Calculated properties

* Mo1 O32 Sn4 Ti6 W3 (P1): r2SCAN+rVV10 bulk modulus B 148 GPa